With r2SCAN on r2SCAN+rVV10 geometries, we obtain for a C atom (bonded to 3 H and O) of intact adsorbed SiMe3(OMe) on bare Ru(0001) slab (coverage 0.99 × 10¹⁴ cm⁻²) a ground-state partial charge on C from Bader analysis of 0.44 e, a C Bader charge (core-hole state, incl. hole charge) of -0.64 e and a Bader electron gain ΔN of the adsorbate in response to core ionization (overestimates the transferred charge) of 0.42.
With r2SCAN, we obtain for an excess carbon atom in a-Ti42Si8N50 (in one cell, at the highest saddle of the easiest endless path, with nearby atoms N 1.86, Ti 1.98, Ti 2.00, Ti 2.10, Ti 2.50 Å away) (remark: a learned potential made the glass) a C net atomic charge (Bader partitioning) of -1.09 e, a partial atomic volume Ω_C (rough estimate) of 5.9 Å^3 and a Δr_max over all host atoms (found for Ti) of 1.40 Å.
Calculations on a C atom (bonded to 3 H and C) of intact adsorbed EtOH on bare CoSi2(111), ending in a Si-Co-Si trilayer (coverage 0.91 per nm²) with r2SCAN on r2SCAN+rVV10 geometries (remark: the hole is probably overscreened in this small cell) yield a C Bader charge (core-hole state, incl. hole charge) of -1.12 e and a Bader electron gain ΔN of the adsorbate in response to core ionization (overestimates the transferred charge) of 0.29.
With r2SCAN on r2SCAN+rVV10 geometries, we obtain for a C atom (bonded to 2 H, C and Al; C-C 1.53 Å, C-Al 1.98 Å) of intact adsorbed AlEt3 on α-cristobalite SiO2(101) with OSiMe3 and OH coverages of 2.4 and 2.4 nm⁻² (coverage 0.61 × 10¹⁴ cm⁻²) (remark: one of several forms of this termination) a ground-state partial charge on C from Bader analysis of -0.63 e, a C Bader charge (core-hole state, incl. hole charge) of -1.32 e and a Bader electron gain ΔN of the adsorbate in response to core ionization (overestimates the transferred charge) of 0.11.
With r2SCAN, we obtain for a hydrogen–boron defect pair (H_i–B_C) in 4H-silicon carbide in P63mc, No. 186 (4H polytype, charge 0, on the C site with 4 Si at 1.89 Å, atom: C with 4 Si at 1.87 to 1.89 Å, 3.1 Å from the defect) a ground-state q_Bader(C) of -2.74 e and a Δq_Bader(C) relative to the pristine bulk of -0.01 e.
Calculations on a C atom (bonded to H, C and S, and to 2 Mo of the surface) of intact adsorbed thiophene on bare Mo(110) (coverage 0.89 per nm²) with r2SCAN on r2SCAN+rVV10 geometries (remark: at best metastable, as a reacted form is lower) yield a ground-state partial charge on C from Bader analysis of -0.49 e, a C Bader charge (core-hole state, incl. hole charge) of -1.17 e and a Bader electron gain ΔN of the adsorbate in response to core ionization (overestimates the transferred charge) of 0.81.
With r2SCAN on r2SCAN+rVV10 geometries, we obtain for a C atom (bonded to 3 F and C) of intact adsorbed CF3COOH on pristine RuAl (110) facet (coverage 1.00 × 10¹⁴ cm⁻²) a ground-state partial charge on C from Bader analysis of 1.85 e, a C Bader charge (core-hole state, incl. hole charge) of 0.85 e and a Bader electron gain ΔN of the adsorbate in response to core ionization (overestimates the transferred charge) of 0.59.
With r2SCAN on r2SCAN+rVV10 geometries, we obtain for a C atom (in C9H9O3Ru; bonded to 2 H, C and Ru; C-C 1.43 Å, C-Ru 2.18 Å) of the adsorbed product of the step Ru(dmbd)(CO)3 → C9H9O3Ru* + H* (Ru(dmbd)(CO)3 dissociates at a C-H bond of one of the diene's methyls; dmbd = 2,3-dimethylbutadiene) on bare Pt(111) (coverage 0.94 per nm²) (remark: the program warned about the relaxation's electronic state; the product may have lower forms; a charge-transfer final state, so the main line may lie higher) a C Bader charge (core-hole state, incl. hole charge) of -1.17 e and a Bader electron gain ΔN of the adsorbate in response to core ionization (overestimates the transferred charge) of 0.84.
With r2SCAN on r2SCAN+rVV10 geometries, we obtain for a C atom (in C2H3O2; bonded to 3 H and C) of reacted acetic acid (split into C2H3O2 (on Al) and H (on N)) on pristine AlN (10-10) facet (coverage 1.08 × 10¹⁴ cm⁻²) (remark: other products may be lower) a ground-state partial charge on C from Bader analysis of 0.01 e, a C Bader charge (core-hole state, incl. hole charge) of -1.11 e and a Bader electron gain ΔN of the adsorbate in response to core ionization (overestimates the transferred charge) of 0.13.
Calculations on a C atom (bonded to 2 H, C and S) of intact adsorbed BuSH on amorphous HfO2 with 6.7 OH groups/nm² (coverage 0.84 × 10¹⁴ cm⁻²) with r2SCAN on r2SCAN+rVV10 geometries (remark: one small patch, and a learned potential made the glass) yield a ground-state partial charge on C from Bader analysis of -0.09 e, a C Bader charge (core-hole state, incl. hole charge) of -1.09 e and a Bader electron gain ΔN of the adsorbate in response to core ionization (overestimates the transferred charge) of 0.14.
With r2SCAN on r2SCAN+rVV10 geometries, we obtain for a C atom (in C2H3O2; bonded to 2 O and C) of reacted acetic acid (split into C2H3O2 (on Al) and H (on O)) on clean α-Al2O3(0001) (coverage 0.73 × 10¹⁴ cm⁻²) (remark: other products may be lower) a ground-state partial charge on C from Bader analysis of 1.66 e.
With r2SCAN on r2SCAN+rVV10 geometries, we obtain for a C atom (bonded to H and 2 C, and to Ni of the surface; one of 2 alike) of intact adsorbed CoCp(CO)2 on clean NiSi(010) slab (Miller indices referred to the Pnma cell with b shortest) (coverage 0.89 × 10¹⁴ cm⁻²) (remark: the thin slab distorts; the surface is metastable, as it has a lower form; partly dissociated, with a bond stretched by over 18%; a bond of the surface opens) a ground-state partial charge on C from Bader analysis of -0.18 e, a C Bader charge (core-hole state, incl. hole charge) of -1.22 e, a Bader electron gain ΔN of the adsorbate in response to core ionization (overestimates the transferred charge) of 0.81 and a difference between the highest and lowest initial-state C 1s shifts of like atoms of 0.07 eV.